Calculated properties

crystal, case, method, remark, result
free-standing rutile (P42/mnm) TiO2(001) slab with 10 cation layers, "2×2 cell, with 4 × (O replaced by 2 F) on each face per 84 Å² cell", r²SCAN+rVV10, not checked against measurements, "deviation of the cation interplanar spacing d_1,2 from its bulk value (planes indexed from the surface, averaged over the two film surfaces) -13.2 %; deviation of the cation interplanar spacing d_2,3 from its bulk value (planes indexed from the surface, averaged over the two film surfaces) 12.1 %; deviation of the cation interplanar spacing d_3,4 from its bulk value (planes indexed from the surface, averaged over the two film surfaces) -9.8 %; deviation of the cation interplanar spacing d_4,5 from its bulk value (planes indexed from the surface, averaged over the two film surfaces) 9.6 %; deviation of the cation interplanar spacing d_5,6 from its bulk value (planes indexed from the surface, averaged over the two film surfaces) -9.1 %"
freestanding (010)-oriented monoclinic ZrO2 (P21/c) thin film with a thickness of 5 cation layers, bare, r²SCAN+rVV10, this method missed its lab check, "deviation of the cation interplanar spacing d_1,2 from its bulk value (planes indexed from the surface, averaged over the two film surfaces) -8.1 %; deviation of the cation interplanar spacing d_2,3 from its bulk value (planes indexed from the surface, averaged over the two film surfaces) 0.9 %"
nonpolar o-phase (Pbcn) Hf0.5Zr0.5O2 (100) film with 6 layers of metal ions and vacuum on both sides, "indexed on a 4.9 × 5.7 × 5.2 Å cell, Hf and Zr in alternate planes, with 1 HF taken up on each face per 30 Å² cell", r²SCAN+rVV10, not checked against measurements, "deviation of the cation interplanar spacing d_1,2 from its bulk value (planes indexed from the surface, averaged over the two film surfaces) -1.4 %; deviation of the cation interplanar spacing d_2,3 from its bulk value (planes indexed from the surface, averaged over the two film surfaces) 0.7 %; deviation of the cation interplanar spacing d_3,4 from its bulk value (planes indexed from the surface, averaged over the two film surfaces) -0.3 %"
"a free-standing (10-10) film of 3 cation layers cut from α (corundum, R-3c) Ga2O3", "indexed on a 5.0 × 5.0 × 13.4 Å cell, bare", r²SCAN+rVV10, "this method missed its lab check; the film left that phase as it relaxed, and what it became depends on the search", "deviation of the cation interplanar spacing d_1,2 from its bulk value (planes indexed from the higher-vacuum-level surface) 25.7 %; deviation of the cation interplanar spacing d_2,3 from its bulk value (planes indexed from the higher-vacuum-level surface) -36.4 %"